{"formula": "otherwise chlorine-terminated Ge(001) 2x1 surface", "case": "reaction Ge2H6(g) → GeH3* + GeH3* (dissociative adsorption) at the two atoms of one dimer (bare Ge and bare Ge), lateral cell area of 2.56 nm²", "xc": "transition-state theory on r²SCAN+rVV10", "remark": "this method missed its lab check on barriers; a lower path may exist", "log10 of the rate of crossing the barrier in s⁻¹ (from the gas at 1 Torr, per free site, 300 °C)": -0.2, "log10 of the rate of crossing the barrier in s⁻¹ (from the gas at 1 Torr, per free site, 400 °C)": 0.1, "log10 of the rate of crossing the barrier in s⁻¹ (from the gas at 1 Torr, per free site, 500 °C)": 0.3, "log10 of the rate constant of crossing the barrier in s⁻¹ (from the adsorbed state, 300 °C)": 3.9, "log10 of the rate constant of crossing the barrier in s⁻¹ (from the adsorbed state, 400 °C)": 5.2, "log10 of the rate constant of crossing the barrier in s⁻¹ (from the adsorbed state, 500 °C)": 6.1}
{"formula": "HfO2(-111) (monoclinic, hydroxylated, 2.3 terminal OH nm⁻² + 2.3 bridging OH nm⁻²)", "case": "C atom (bonded to O, and to Hf of the surface) of intact adsorbed CO, surface coverage 0.76 nm⁻²", "xc": "HSE06 ΔSCF on r²SCAN+rVV10 geometries", "remark": "its lab check passed, but had no case like this; less sure, as electrons probably drifted into a level that the hole pulls down", "core-level C 1s binding energy (from the vacuum level of the adsorbate-free surface, calibrated to one measured line) [eV]": 294.31}
{"formula": "gaseous Pt(PMe3)⁻", "case": "doublet, anion of: (trimethylphosphine)platinum", "xc": "ωB97X-D3(BJ)", "remark": "more diffuse functions might bind the anion more", "zero-point energy [eV]": 3.110}
{"formula": "3C-SiC", "sg": "F-43m, cubic", "case": "Cl-on-C substitution, most stable geometry for each charge state", "xc": "DFT (r2SCAN)", "remark": "not checked against measurements", "isotropic principal value of the elastic dipole (positive if it expands the crystal) (charge +2, Fermi level at the valence band top) [eV]": 15.6}
{"formula": "HfF4(100)", "case": "reaction Hf(acac)* + F* + Sn(acac)2(g) → Hf(acac)2* + SnF(acac)(g) at a top Hf atom (originally bonded to 6 F), A = 1.52 nm² per surface cell", "xc": "r²SCAN+rVV10", "remark": "not checked against measurements; a state may be metastable", "reaction energy of the ligand's uptake [eV]": -0.39}
{"formula": "cubic Pt", "sg": "Fm-3m, cubic", "case": "freestanding (111) thin film (t = 0.9 nm), 4-atomic-layer-thick film", "xc": "RPBE on rescaled PBEsol geometries", "remark": "not checked against measurements", "excess energy over the bulk crystal (0 K) [eV/atom]": 0.271, "excess energy per nominal surface area (0 K) [J/m²]": 1.26}
{"formula": "Si", "case": "complex of Pt at a substitutional site and interstitial H, net magnetization 1 μB (q = 0), 0 μB (q = -1)", "xc": "r²SCAN + one-dimensional multiphonon theory with HSE06 coupling", "remark": "the spin is unsure; the carrier changes its orbital on the way; from an extrapolated curve; other routes probably dominate; such values missed their lab check badly, and real capture can be far faster", "direct multiphonon capture cross-section at 300 K (hole capture at charge -1) [cm²]": 1.5e-19}
{"formula": "amorphous In-Ga-Zn oxide (In:Ga:Zn = 1:2:1)", "case": "In atom (with a share of the trapped electrons; neighbours O at 2.11, 2.19, 2.34 and 2.43 Å; H at 2.22 Å; nearest metal Ga at 2.60 Å; 2.13 Å from the defect) at an O vacancy holding one H (charge -1; as H on metal; the missing O was bonded to 1 In, 1 Ga and 1 Zn; nearest metals Ga at 1.7 Å, In at 2.1 Å, Zn at 2.5 Å, Ga at 2.9 Å and Ga at 3.1 Å)", "xc": "HSE06 on r²SCAN geometries", "remark": "such values missed their lab check, which had only other elements; a learned potential made the glass; it may ionize in a larger cell; metals trap two of the electrons, and in HSE06 such forms are almost never as stable as charge +1", "quadrupole coupling C_Q of ¹¹⁵In [MHz]": -400, "field-gradient asymmetry η": 0.32}
{"formula": "3-atom Ta cluster supported on α-cristobalite SiO2(101) with a single-silanol density of 4.9 nm⁻²", "case": "most stable configuration found, no reaction with the surface", "xc": "DFT (PBEsol)", "remark": "the same calculation in r2SCAN+rVV10 missed its lab check; may include a change of the surface itself; a much lower form may have been missed; rests on an intact structure that is metastable against reacting with the surface; a cluster reacted with the surface in this method; the heaped form may be barely stable, or a saddle", "energy per atom relative to the bulk metal [eV]": 4.19, "binding energy per atom against free atoms (positive if bound) [eV]": 4.74}
{"formula": "cubic RuAl", "sg": "Pm-3m, cubic", "case": "interstitial S", "xc": "r²SCAN + defect scattering theory", "remark": "not checked against measurements", "residual resistivity in the dilute limit [μΩ cm per at.%]": 4.88}
{"formula": "one Ir atom on unsupported monolayer h-BN with a hole formed by removing one N and its three neighbours, its 6 rim atoms each bonded to one H", "xc": "RPBE on r²SCAN+rVV10 geometries", "remark": "the same calculation in r2SCAN+rVV10 missed its lab check", "energy relative to the free atom (at the transition state for passing through) [eV]": 0.21, "energy relative to an adatom on the pristine sheet (at the transition state for passing through) [eV]": 0.44}
{"formula": "CH3OH adsorbed on Al/Sc-terminated Al3Sc(111)", "xc": "rev-vdW-DF2", "remark": "this method missed its lab check", "adsorption energy (negative if bound) [eV]": -0.90, "formation energy (against CH4(g), H2O(g) and H2(g)) [eV]": 0.28}
{"formula": "non-crystalline In–Ga–Zn oxide with [In]:[Ga]:[Zn] = 3:1:1", "case": "In atom (bonded to 6 O; 3.39 Å from the defect) at an O vacancy (charge +2; the missing O was bonded to 4 In; nearest metals In at 2.4 Å, Ga at 2.4 Å, In at 2.6 Å, In at 2.7 Å and In at 2.7 Å)", "xc": "DFT (r2SCAN)", "remark": "not checked against measurements; a learned potential made the glass; the structure isn't a minimum in HSE06; without the cell's charged background, about 0.2 eV higher per unit of positive charge; with the core hole its sign may differ", "initial-state In 1s binding-energy shift (relative to its element's mean in the defect-free film) [eV]": 0.02, "initial-state In 1s binding-energy shift (relative to the same atom without the defect) [eV]": 0.24}
{"formula": "gas-phase ion-pair formation e⁻ + MeOH → CH2OH⁺ + H⁻ + e⁻", "case": "parent molecule: methanol", "xc": "B2GP-PLYP-D3(BJ)//ωB97X-D3(BJ)", "remark": "not checked against measurements", "thermochemical threshold energy at 0 K [eV]": 10.99}
{"formula": "uncovered (0001) face of ruthenium", "case": "band of the umbrella of CH3 bonded to C (one mode per cell) at the reacting site after the step EtSH → SEt* + H* (EtSH dissociates at a bond to H), A_cell = 1.0 nm²", "xc": "rev-vdW-DF2", "remark": "not checked against measurements; the product may have lower forms", "infrared intensity (per cell, field normal to the surface) [km/mol]": 0.1}
{"formula": "InGaZnO4", "sg": "P2/m", "case": "Pt on Ga's site, Ga and Zn ordered in rows, charge 0, spin 1/2, about Cs symmetry, nucleus: Pt with 5 O at 2.02 to 2.18 Å, part of the defect and with the most spin", "xc": "hybrid DFT (HSE06)", "remark": "transition-metal guests' couplings missed their lab check; the orbital term is left out, and may be large", "axial ¹⁹⁵Pt hyperfine coupling b (A∥ = a + 2b) [MHz]": 244}